crystal; symmetry; system; theory; remark; result
BrCdCl; Pnma; -; r2SCAN+rVV10; -; "density 4.78 g/cm³; energy above competing phases 12 meV/atom; cohesive energy 2.60 eV/atom"
Na2BaSrAs2; P4/nmm; (001) surface; r2SCAN+rVV10; -; "ionisation energy by the slab's functional 1.94 eV; electron affinity by the slab's functional 1.20 eV"
PdPb2; Fm-3m; (111) surface; r2SCAN+rVV10; -; work function 3.87 eV
BaCu2S2; I4/mmm; -; r²SCAN; -; net moment 0.00 μB/atom
AlSb with 7% AlAs, doped with 10^19.7 cm⁻³ Zn, grown at 900 °C with anion share 0.7; -; -; VASP (PBEsol with hybrid band edges); -; "log10 of the holes per cm³ 19.68; acceptor level 0.0378 eV; supersaturation -0.151 eV"
HSnTi3; Pm-3m; -; r2SCAN+rVV10; -; energy of formation -0.47 eV/atom
F5Pb2Rb; I4/mcm; -; r2SCAN+rVV10; -; volume 18.2 Å³/atom
AlFO; Pmmn; -; HSE; -; calculated band gap 7.72 eV
O4PSb; P2_1/m; -; r2SCAN+rVV10; -; "hole self-trapping energy 0.50 eV; depth of the self-trapped hole's level 1.85 eV"
Al3LiO9Ti2; P-3; -; r²SCAN; -; volume 9.3 Å³/atom
O4TeTh; P2_1/c; -; r2SCAN+D4; -; "density 7.66 g/cm³; energy above competing phases 52 meV/atom"
GeNbS; P4/nmm; (001) surface; r2SCAN+rVV10; -; work function 4.84 eV
WS2:Nb ([Nb] = 10^20.55 cm⁻³, growth temperature 1100 °C, anion share 0.85); -; -; our DFT code (r2SCAN); in holes, at the solubility limit; log10 of the doping limit per cm³ 20.87
B2Ru3Th; P6/mmm; -; r²SCAN; -; energy of formation -0.55 eV/atom
Al27Mn10Pb5Ti5(0 0 1) surface; P4mm; -; RPBE; -; "adsorption energy of O by RPBE -0.34 eV; adsorption energy of Cl by RPBE -0.67 eV; adsorption energy of O less that of Cl by RPBE 0.33 eV"
TbAcNi2Si4; Amm2; -; r²SCAN; 4f levels left out; calculated band gap 0.00 eV